First-principles data

amorphous Ga-Zn oxide (Ga:Zn = 1:2), metal with the most spin at an O vacancy (charge +1)
functional: LAK on r²SCAN geometries
remark: not checked against measurements; a learned potential made the glass; the isotropic part lacks core polarization; such forms are almost never the stable ones; some sites may ionize in a larger cell
isotropic ⁶⁹Ga hyperfine coupling, mean over 21 sites where that is Ga: 1766 MHz
minimum Fermi contact coupling A_iso of ⁶⁹Ga over the 21 sites where that is Ga: 788 MHz
maximum ⁶⁹Ga A_iso over 21 sites where that is Ga: 3832 MHz
spread (1σ) of the ⁶⁹Ga Fermi contact coupling constant over 21 sites where that is Ga: 702 MHz
isotropic ⁶⁹Ga hyperfine coupling (mean over the 16 sites where it's bonded to 3 O): 1740 MHz

amorphous GaZnO_x (Ga/Zn = 2/1), Ga atom (neighbours O at 1.84, 1.89, 1.91 and 1.94 Å; nearest metal Zn at 2.98 Å; 4.87 Å from the defect) at an O vacancy (charge +1; the missing O was bonded to 2 Ga and 1 Zn; nearest metals Ga at 1.9 Å, Zn at 2.5 Å, Zn at 2.9 Å, Ga at 3.2 Å and Ga at 3.5 Å)
functional: HSE06 on r²SCAN geometries
remark: not checked against measurements; a learned potential made the glass; this method's Ga and In couplings were 30 to 70% too small in two measured radicals; the isotropic part lacks core polarization; this form is never the stable one in HSE06
isotropic ⁶⁹Ga hyperfine interaction A_iso: 58.9 MHz
⁶⁹Ga principal hyperfine coupling (smallest in magnitude): 56.5 MHz
⁶⁹Ga hyperfine coupling Ayy (intermediate-magnitude principal value): 56.8 MHz
⁶⁹Ga hyperfine principal value (largest in magnitude): 63.3 MHz

amorphous InGaO_x (In/Ga = 1/2), Ga atom (neighbours O at 1.86, 1.91 and 1.96 Å; nearest metal In at 3.08 Å; 1.82 Å from the defect) with the most spin in its sphere at an O vacancy with one H 3.7 Å away (charge 0; as H on metal; the missing O was bonded to 3 Ga; the metals nearest to the vacant site are Ga at 1.8 Å, Ga at 1.9 Å, In at 2.7 Å, Ga at 2.9 Å and Ga at 3.8 Å)
functional: HSE06 on r²SCAN geometries
remark: not checked against measurements; a learned potential made the glass; this method's Ga and In couplings were 30 to 70% too small in two measured radicals; the isotropic part lacks core polarization; this form is never the stable one in HSE06
isotropic ⁶⁹Ga hyperfine interaction A_iso: 2678 MHz
⁶⁹Ga principal hyperfine coupling (smallest in magnitude): 2612 MHz
⁶⁹Ga hyperfine coupling Ayy (intermediate-magnitude principal value): 2613 MHz
⁶⁹Ga hyperfine principal value (largest in magnitude): 2810 MHz

InGaZnO4 in the amorphous state, Ga atom (neighbours O at 1.79, 1.87 and 1.96 Å; nearest metal Zn at 2.92 Å; 3.05 Å from the defect) with the most spin in its sphere at an O vacancy holding one H (charge 0; as H on metal; the missing O was bonded to 3 In and 1 Zn; nearest metals Zn at 1.8 Å, In at 2.2 Å, In at 2.4 Å, In at 2.6 Å and Zn at 3.0 Å)
functional: HSE06 on r²SCAN geometries
remark: not checked against measurements; a learned potential made the glass; it may ionize in a larger cell; this method's Ga and In couplings were 30 to 70% too small in two measured radicals; the isotropic part lacks core polarization; this form is never the stable one in HSE06
isotropic ⁶⁹Ga hyperfine interaction A_iso: 2681 MHz
⁶⁹Ga principal hyperfine coupling (smallest in magnitude): 2608 MHz
⁶⁹Ga hyperfine coupling Ayy (intermediate-magnitude principal value): 2609 MHz
⁶⁹Ga hyperfine principal value (largest in magnitude): 2826 MHz

amorphous GaZnO_x (Ga/Zn = 1/1), Ga atom (neighbours O at 1.85, 1.87 and 1.90 Å; H at 1.63 Å; nearest metal Zn at 2.95 Å; 1.63 Å from the defect) at an O vacancy holding one H (charge 0; as H on metal; the missing O was bonded to 3 Ga; nearest metals Ga at 1.9 Å, Ga at 2.0 Å, Ga at 2.4 Å, Zn at 2.9 Å and Zn at 3.4 Å)
functional: r2SCAN meta-GGA
remark: not checked against measurements; a learned potential made the glass; it may ionize in a larger cell; this method's Ga and In couplings were 30 to 70% too small in two measured radicals; the isotropic part lacks core polarization; this form is never the stable one in HSE06
isotropic ⁶⁹Ga hyperfine interaction A_iso: 1329 MHz
⁶⁹Ga principal hyperfine coupling (smallest in magnitude): 1299 MHz
⁶⁹Ga hyperfine coupling Ayy (intermediate-magnitude principal value): 1300 MHz
⁶⁹Ga hyperfine principal value (largest in magnitude): 1386 MHz